Calculations on dissociation of adsorbed cyclo[CH(O)CHCHCHCHCH] into cyclo[CCHCH(O)CHCHCH]* and H* on Ru(0001) with optB88-vdW//rev-vdW-DF2 (remark: the same calculation in rev-vdW-DF2 missed its lab check) yield a transition-state energy relative to the adsorbed reactant of 0.92 eV.
With rev-vdW-DF2, we obtain for the reaction MoCp(CO)* → Mo(Cp)* + CO* on Mo(110) (remark: this method missed its lab check; close to its periodic image, so may depend on the cell's size) a transition-state energy relative to the adsorbed reactant of 1.07 eV.